Simulation summary

| Crystal | System | Functional | Remark | Result |
|---|---|---|---|---|
| Rh adatom on free-standing graphene with a 21.8° tilt grain boundary of pentagon-heptagon pairs | - | RPBE on r2SCAN+rVV10 geometries | not checked against measurements | E_b for penetration through the sheet, from the landing site 4.89 eV |
| interstitial O at the metastable form of the coincidence interface of C54 TiSi2(001) with N-terminated TiN(111) | one solute atom per 1.38 nm², matched at 7:19 surface cells, rotated by 4.2°, TiN strained by -3.1% and -3.6%, with a the shortest axis and c the longest | GGA-PBEsol | the same calculation in r2SCAN missed its lab check; an idealized interface, with no sites tried inside the TiN; the clean interface may be only metastable; the fracture surfaces are metastable; the conductor would break within itself first | Rice-Wang strengthening energy per solute atom (positive = strengthening, negative = embrittling), solute remaining on the TiSi2 surface -2.55 eV |